HSE gives the C–vacancy complex (C_{Al}–Vac_{Al}) in corundum (Al₂O₃) (charge -1, spin 1/2, about C1 symmetry, nucleus: Al with 6 O at 1.84 to 1.98 Å, 1.87 Å from the atom with the most spin) (remark: the isotropic part lacks core polarization) an isotropic ²⁷Al hyperfine coupling a of -19.2 MHz and an axial ²⁷Al hyperfine coupling b (A∥ = a + 2b) of 1.38 MHz.